First-principles data

| Compound | Symmetry | Method | Formation energy [eV per atom] |
|---|---|---|---|
| Ti4W2Ge3C3 | C2/c | DFT (r2SCAN) | -0.61 |
| Yb(SeO3)F | P-1 | DFT (r2SCAN) | -2.37 |
| Cs$_4$CeY$_3$Se$_8$ | R$\bar{3}$m | r2SCAN+rVV10 | -2.04 |
| LiNpSe$_2$ | R$\bar{3}$m | DFT (r2SCAN) | -1.75 |
| Y$_4$Pt$_3$Au | Pmm2 | DFT (r2SCAN) | -1.25 |
| LaMn$_4$Si$_2$ | P4$_2$/mnm | DFT (r2SCAN) | -0.44 |
| C$_{13}$H$_{19}$N$_3$O$_2$ | P2$_1$ | r2SCAN+rVV10 | -0.12 |
| Ag2CuTeSe4 | I-4 | r2SCAN+rVV10 | 0.00 |
| Zr2IrSi2 | Immm | DFT (r2SCAN) | -1.08 |
| Sc$_4$MgSb$_5$ | Immm | r2SCAN+rVV10 | -0.93 |
| HfZrMoNi | F$\bar{4}$3m | DFT (r2SCAN) | -0.20 |
| Zn(BF$_4$)$_2$ | C2/m | r2SCAN+rVV10 | -2.90 |